DFT results

Compound; Space group; Functional; net spin moment [μB/atom]
K4 Sb3 Te8 Y1; R-3m; r²SCAN+rVV10; 0.0